Simulation summary

According to r2SCAN meta-GGA, zirconium germanate (ZrGeO4) (I41/a) (under biaxial strain of +1.6% in the (100) plane, other dimensions fixed) has a lowest Γ-point phonon frequency excluding acoustic modes (imaginary reported as negative) of 163.7 cm^-1.
According to r²SCAN-L, the Zr-Zn compound Zr3Zn (Pm-3n) has an electronic density of states near the Fermi level (within about 0.2 eV) of 0.918 states/eV per atom.